Computed values

Q: What does PBE give for PtScZn [Cmcm]?
A: The formation energy is -0.94 eV/atom.

Task: estimate the r²SCAN result for B₄Ni₂V₄Zn [Immm].
Answer: formation energy -0.65 eV/atom

Task: estimate the r²SCAN+U result for K2FeF5 [P4/mmm].
Answer: formation energy -2.88 eV/atom

Q: What does r²SCAN+rVV10 give for I₂Na₂STl₂ [I4/mmm]?
A: The formation energy is -0.94 eV/atom.

Task: estimate the r²SCAN+rVV10 result for Ca2BC2N2(CN) [Cm].
Answer: formation energy -0.37 eV/atom

Q: What does HSEsol give for Al₂As₃B [Cmc2₁]?
A: The formation energy is -0.34 eV/atom.

Task: estimate the r²SCAN result for N₄Nb₃ [I-43d].
Answer: formation energy -0.86 eV/atom

Q: What does r²SCAN give for As₃LaPd₅ [Cmcm]?
A: The formation energy is -0.68 eV/atom.

Q: What does r²SCAN+rVV10 give for AgBH₄O₄ [Pba2]?
A: The formation energy is -1.31 eV/atom.

Q: What does r²SCAN give for B₂BeCr₂ [Immm]?
A: The formation energy is -0.32 eV/atom.

Task: estimate the r²SCAN+U result for F₂LiO₂V [P2₁].
Answer: formation energy -2.71 eV/atom

Task: estimate the r²SCAN result for Au₃InKNa [R3m].
Answer: formation energy -0.34 eV/atom